| formula | case | theory | remark | result |
|---|---|---|---|---|
| monoclinic HfO2(-111) hydroxylated with 2.3 nm⁻² terminal OH and 2.3 nm⁻² bridging OH | recoil ejection of H from the surface, primary knock-on atom H in the topmost position, 1 H–O bond to the slab, directed along the normal toward vacuum, 1.31 nm² cell, 0 K | r2SCAN meta-GGA | not checked against measurements | unrelaxed removal energy of neutral H (all atoms fixed) 5.04 eV |
| amorphous Ga2O3 | O atom (bonded to 3 Ga; 3.77 Å from the defect) at interstitial H (charge -1; as H on metal; nearest metals Ga at 1.6 Å, Ga at 2.3 Å, Ga at 3.0 Å, Ga at 3.1 Å and Ga at 3.2 Å) | r2SCAN meta-GGA | such values missed their lab check; a learned potential made the glass; usually not the lowest form at this charge | C_Q (e²qQ/h) of ¹⁷O 5.69 MHz; electric-field-gradient (EFG) asymmetry η 0.41 |